When a substitutional aluminum impurity (AlFe) in Fe (space group I4/mmm) (substituted fraction x = 1/32) is calculated with GGA-PBE, the spin polarisation in the vicinity of the Fermi level is -0.87 %, the total magnetic moment per cell is 2.462 μB and the largest single-site spin moment (m_max) is 1.700 μB. We ran GGA-PBE on the (111) surface of L12 Ni3Fe (space group Pm-3m) (6.1 Å film) (remark: doubtful) and found that its spin polarisation in the vicinity of the Fermi level is -65.98 %.